First-principles data

AgCuSb in #129
functional: DFT (LDA)
D(E) averaged from about 0.4 eV below to about 0.4 eV above EF: 0.313 states/eV per atom

CoCuNb in #38, Mn substituting for Co (6-fold site), on 1 of 12 sublattice sites
functional: DFT-r2SCAN
D(E) averaged from about 0.4 eV below to about 0.4 eV above EF: 0.930 states/eV per atom
spin polarization around the Fermi energy: -9.38 %
total spin moment ms of the cell: 27.36 μ_B
largest local magnetic moment (spin contribution): 3.323 μ_B

AlCrO2Zr6 in #38
functional: DFT-HSE06
D(E) averaged from about 0.4 eV below to about 0.4 eV above EF: 0.510 states/eV per atom
polycrystalline shear modulus in the Voigt-Reuss-Hill approximation: 90.28 GPa
Young's modulus (Voigt–Reuss–Hill average): 225.5 GPa
highest zone-center phonon frequency of the computed cell: 397.0 1/cm
Hill-averaged Poisson ratio: 0.249
polycrystalline longitudinal elastic wave velocity vl: 6.431 km/s

MgSc6Sn in #187
functional: DFT (LDA)
D(E) averaged from about 0.4 eV below to about 0.4 eV above EF: 1.469 states/eV per atom

PtSi2Ti in #31
functional: DFT-HSE06
D(E) averaged from about 0.4 eV below to about 0.4 eV above EF: 0.329 states/eV per atom

AuSb4Te7 in #164, Sn substituting for Sb (site 2 of 2), on 1 of 12 sublattice sites
functional: r²SCAN+D3(BJ)
D(E) averaged from about 0.4 eV below to about 0.4 eV above EF: 0.370 states/eV per atom

AlCa2Cu4Ge3 in #21, Ag substituting for Cu (site 3 of 3), on 1 of 12 sublattice sites
functional: HSEsol
D(E) averaged from about 0.4 eV below to about 0.4 eV above EF: 0.323 states/eV per atom

Hf2Ge in I4/mcm, Ti substituting for Hf, 1 in 16
functional: DFT-PBEsol
D(E) averaged from about 0.4 eV below to about 0.4 eV above EF: 0.466 states/eV per atom

HgYb in #221, neutral antisite Yb on the Hg sublattice, periodic cell with 32 atoms
functional: DFT-r2SCAN
remark: doubtful: the average over energy may be far from the value at the Fermi level itself, and can even change the other way
D(E) averaged from about 0.4 eV below to about 0.4 eV above EF: 4.955 states/eV per atom

TaSe2 in P-6m2, O substituting for Se (site 3 of 4), 12.5% O
functional: r²SCAN+rVV10
D(E) averaged from about 0.4 eV below to about 0.4 eV above EF: 0.627 states/eV per atom

In3La3NiPt2 in #157, neutral In vacancy defect, periodic cell with 27 atoms
functional: HISS
remark: doubtful: the average over energy may be far from the value at the Fermi level itself, and can even change the other way
D(E) averaged from about 0.4 eV below to about 0.4 eV above EF: 0.529 states/eV per atom

SrRhAs in P213
functional: DFT-PBEsol
D(E) averaged from about 0.4 eV below to about 0.4 eV above EF: 0.326 states/eV per atom
polycrystalline shear modulus in the Voigt-Reuss-Hill approximation: 17.74 GPa
Young's modulus (Voigt–Reuss–Hill average): 49.68 GPa
second-order elastic constant C11: 93.40 GPa
second-order elastic constant C12: 78.05 GPa
second-order elastic constant C44: 30.73 GPa

MoNbRhTa in #216
functional: DFT-HSE06
D(E) averaged from about 0.4 eV below to about 0.4 eV above EF: 0.733 states/eV per atom

Ag6Al6LaY2 in #69
functional: r²SCAN+D3(BJ)-ATM
D(E) averaged from about 0.4 eV below to about 0.4 eV above EF: 0.475 states/eV per atom

Br2Te10Ti15 in #8, close dopant pair
functional: DFT-PBEsol
D(E) averaged from about 0.4 eV below to about 0.4 eV above EF: 0.756 states/eV per atom
pair interaction energy (negative = attractive): -0.002 eV

Al6TaTi5 in #65, vanadium substituting for Ti (next to 8 Al, 1 Ta and 3 Ti), on 1 of 15 sublattice sites
functional: mBEEF
D(E) averaged from about 0.4 eV below to about 0.4 eV above EF: 0.692 states/eV per atom

AgInSe2 in #166
functional: DFT-PBEsol
D(E) averaged from about 0.4 eV below to about 0.4 eV above EF: 0.350 states/eV per atom

Ag5Y in #216, Pt substituting for Ag (6-fold site), on 1 of 20 sublattice sites
functional: DFT (LDA)
D(E) averaged from about 0.4 eV below to about 0.4 eV above EF: 0.476 states/eV per atom

CrN6Ti3Zr2 in #2
functional: GAM
D(E) averaged from about 0.4 eV below to about 0.4 eV above EF: 0.464 states/eV per atom
spin polarization around the Fermi energy: 4.68 %
largest local magnetic moment (spin contribution): 2.556 μ_B

TiCuAl6 in P4/mmm
functional: BLYP
D(E) averaged from about 0.4 eV below to about 0.4 eV above EF: 0.506 states/eV per atom

L12 Ir3Ti in #221, Hf substituting for Ti, on 1 of 8 sublattice sites
functional: DFT-r2SCAN
D(E) averaged from about 0.4 eV below to about 0.4 eV above EF: 0.707 states/eV per atom

TiW2NbSe8 in P-6m2, Mo substituting for W, 1 in 8
functional: DFT-r2SCAN
remark: doubtful: the cells may differ in a second way, such as a distortion that only some of them made, so their differences needn't come from the stated change
D(E) averaged from about 0.4 eV below to about 0.4 eV above EF: 0.314 states/eV per atom

Nb2Ta8Zr in #12
functional: DFT-PBEsol
D(E) averaged from about 0.4 eV below to about 0.4 eV above EF: 1.383 states/eV per atom

CuHf2Pd in #123, Mo substituting for Hf, on 1 of 16 sublattice sites
functional: GAM
D(E) averaged from about 0.4 eV below to about 0.4 eV above EF: 0.887 states/eV per atom

PbPt5Si in #123, Al substituting for Si, on 1 of 4 sublattice sites
functional: r²SCAN+rVV10+SOC
D(E) averaged from about 0.4 eV below to about 0.4 eV above EF: 0.302 states/eV per atom

AlSZr3 in #63
functional: DFT-r2SCAN
D(E) averaged from about 0.4 eV below to about 0.4 eV above EF: 0.639 states/eV per atom

Ta6W5Al in C2/m, Cr substituting for W (site 3 of 3), 1 in 10
functional: MS0
D(E) averaged from about 0.4 eV below to about 0.4 eV above EF: 0.656 states/eV per atom

C6Ti2V3Zr in #12
functional: DFT (LDA)
D(E) averaged from about 0.4 eV below to about 0.4 eV above EF: 0.411 states/eV per atom

As3Cd4Na in #166, Bi substituting for Cd (4-fold site), on 1 of 16 sublattice sites
functional: r²SCAN+D3(BJ)
D(E) averaged from about 0.4 eV below to about 0.4 eV above EF: 0.144 states/eV per atom

IrLaNSi in #129, Bi substituting for Ir, on 1 of 8 sublattice sites
functional: DFT-r2SCAN
D(E) averaged from about 0.4 eV below to about 0.4 eV above EF: 0.334 states/eV per atom

(001)-oriented PdSr2 surface in #62, d_slab = 9.6 Å
functional: DFT-r2SCAN
D(E) averaged from about 0.4 eV below to about 0.4 eV above EF: 0.646 states/eV per atom

Mo3NbSe8 in #187, P substituting for Se (site 2 of 4), on 1 of 24 sublattice sites
functional: DFT (LDA)
D(E) averaged from about 0.4 eV below to about 0.4 eV above EF: 0.328 states/eV per atom